First-principles data

rubidium tetrachlorocuprate [#64], -1% equibiaxial strain in (001) by PBEsol -> theoretical bandgap energy 0.00 eV
CdZnSeTe [P3m1], +1.6% uniaxial strain along [11-20] by PBEsol -> lattice constant a 4.287 Å, c 7.017 Å, D_calc 5.651 g/cm3, mean nearest-neighbor separation 2.541 Å, minimum distance from Cd to its nearest neighbors 2.641 Å, maximum distance from Cd to its first-shell neighbors 2.806 Å
SnCu3 [#59], at 9 GPa by LDA -> DOS near EF (about ±0.2 eV) 0.261 states/eV per atom
AlB3N4 [#215], [111] axis strained uniaxially by +3% by GFN1-xTB (tight binding) -> theoretical bandgap energy 4.86 eV